- LaAgOTe (P3m1): PBEsol (remark: doubtful: it includes the strain energy of another functional's geometry) ΔEf -1.5 eV atom⁻¹
- MoN₂V (P3m1): LAK (remark: doubtful: it includes the strain energy of another functional's geometry) ΔEf -0.8 eV atom⁻¹
- Ga2NP (P3m1): r2SCAN ΔEf -0.3 eV atom⁻¹
- Al₂GaInSb₄ (P4̄m2): PBE ΔEf -0.1 eV atom⁻¹
- WMo2 (I4/mmm): PET-OMAD-S (machine-learned potential) ΔEf 0.0 eV atom⁻¹
- C₂NbSi (P3m1): PBE ΔEf 0.0 eV atom⁻¹
- Cd₃SSeTe (Imm2): TPSS (remark: doubtful: it includes the strain energy of another functional's geometry) ΔEf -0.5 eV atom⁻¹
- Si₄TiW (C2/m): PBE (remark: doubtful: it includes the strain energy of another functional's geometry) ΔEf -0.4 eV atom⁻¹
- TiSiO4 (Cc): PBEsol ΔEf -3.0 eV atom⁻¹
- Hf₂S₆Zr (P3̄m1): LDA ΔEf -1.8 eV atom⁻¹
- ZnLa2TiO6 (R-3): PBE ΔEf -3.0 eV atom⁻¹
- Al₂Pb (P3̄m1): PET-MAD-S 1.6 (machine-learned potential) ΔEf 0.3 eV atom⁻¹
- CO₄Sn (Cc): PBE ΔEf -1.1 eV atom⁻¹
- N₅Ta₄W (P6̄m2): PBE (remark: doubtful: it includes the strain energy of another functional's geometry) ΔEf -0.9 eV atom⁻¹
- GaIn₂N₄Y (Cm): r2SCAN (remark: doubtful: it includes the strain energy of another functional's geometry) ΔEf -0.6 eV atom⁻¹
- Ba₂LaO₆V (I4/m): PBE ΔEf -3.0 eV atom⁻¹
- BaCaO₆Zr₂ (Amm2): PBE ΔEf -3.2 eV atom⁻¹
- W3SnSe8 (Pmm2): rev-vdW-DF2 ΔEf -0.3 eV atom⁻¹
- ordered Ga₀.₂₅Al₀.₇₅N (Cm): r2SCAN (remark: doubtful: it includes the strain energy of another functional's geometry) ΔEf -1.4 eV atom⁻¹
- MoAg (Cmmm): PBEsol ΔEf 0.5 eV atom⁻¹
- AuAlCl4 (C2/m): PBEsol+D3 ΔEf -1.2 eV atom⁻¹
- IrNiO₆Sr₂ (I4/m): revTPSS (remark: doubtful: it includes the strain energy of another functional's geometry) ΔEf -1.6 eV atom⁻¹
- F₄MgSr (Pmn2₁): r2SCAN (remark: doubtful: it includes the strain energy of another functional's geometry) ΔEf -3.9 eV atom⁻¹
- ordered NiS₀.₅Se₀.₅ (P4mm): LDA (remark: doubtful: it includes the strain energy of another functional's geometry) ΔEf -0.3 eV atom⁻¹
- GeO₄Zn₃ (R3m): rev-vdW-DF2 ΔEf -1.4 eV atom⁻¹
- AsSbZn₃ (Pm3̄m): PBEsol ΔEf 0.4 eV atom⁻¹
- AlAs₂CoO₆ (Pmm2): rev-vdW-DF2 ΔEf -1.4 eV atom⁻¹
- NaLi7O4 (P-43m): PBE+D3(BJ) ΔEf -1.8 eV atom⁻¹
- Pt₂Th (Fd3̄m): PBEsol ΔEf -1.0 eV atom⁻¹
- CaO₆PbZr₂ (P4/mmm): r2SCAN ΔEf -3.0 eV atom⁻¹
- CoF₄Mn (Cmmm): PBEsol ΔEf -2.0 eV atom⁻¹
- CsF₃Mo (Pm3̄m): LAK (remark: doubtful: it includes the strain energy of another functional's geometry) ΔEf -2.2 eV atom⁻¹